Crystal  Space group  Functional  Result
orthorhombic B₃Eu₂Na₃O₉  Amm2, #38  DFT-r2SCAN  mean atoms-in-molecules (AIM) basin volume for Na 8.6 Å3; mean atoms-in-molecules (AIM) basin volume for Eu 14.4 Å3; mean atoms-in-molecules (AIM) basin volume for B 1.6 Å3; mean atoms-in-molecules (AIM) basin volume for O 15.2 Å3
monoclinic S₄Sn₃  C2/m, #12  r2SCAN+rVV10  elastic constant C44 16.9 GPa; elastic constant C55 14.6 GPa; elastic constant C66 35.9 GPa; elastic constant C15 6.1 GPa; elastic constant C25 4.9 GPa; elastic constant C35 5.6 GPa
cubic GaHfScZn  F4̄3m, #216  DFT-r2SCAN  mean atoms-in-molecules (AIM) basin volume for Sc 11.6 Å3; mean atoms-in-molecules (AIM) basin volume for Hf 17.9 Å3; mean atoms-in-molecules (AIM) basin volume for Zn 19.8 Å3; mean atoms-in-molecules (AIM) basin volume for Ga 22.8 Å3
tetragonal PtRhSi₂Y  I4̄m2, #119  DFT-r2SCAN  CIE L* 78; CIELAB a* -4; CIE b* 11; chroma (C*_ab) 12
trigonal Cs₂O  P3̄m1, #164  r2SCAN+rVV10  energy spacing of the two uppermost valence bands 0.12 eV
cubic PdSSn  P2₁3, #198  DFT-r2SCAN  n-type DOS effective mass 3.4 m₀; N_c at 300 K 1.6e+20 cm^-3; energy separation to the next conduction band 0.09 eV; effective mass of holes 0.45 m₀; hole DOS mass m_dh 2.4 m₀; N_V (300 K) 9.1e+19 cm^-3
LuCo2CmO6  Pmc21  r2SCAN+U  mean atoms-in-molecules (AIM) basin volume for Lu 11.2 Å3; mean atoms-in-molecules (AIM) basin volume for Co 7.2 Å3; mean Bader volume per curium atom 15.5 Å3; mean atoms-in-molecules (AIM) basin volume for O 10.6 Å3
rhombohedral NP₃S₃Y₈  R3̄m, #166  DFT-r2SCAN  calculated energy band gap 0.00 eV
monoclinic BCuSe₂  C2/m, #12  DFT-HSE06  calculated energy band gap 0.00 eV
tetragonal Co₂Sb₂Y  P4/nmm, #129  DFT-r2SCAN  magnetisation μ_0M 0.098 T; spin polarization ratio at the Fermi level -9 %
HfCrCo  Imma  DFT-r2SCAN  reflectivity (450 nm) 57 %; reflectivity (550 nm) 58 %; reflectivity (633 nm) 56 %; reflectivity (650 nm) 56 %
rhombohedral Br₉Cs₃Er₂  R3̄c, #167  r2SCAN+rVV10  average net Bader charge per Cs atom 0.87 e; average net Bader charge per Er atom 2.00 e; average net Bader charge per Br atom -0.73 e